Q: What does HSE06 give for B2Ni4O25S6 (space group P-3)?
A: The sizes of the largest moments within atomic spheres (Ni) is 1.75 μB.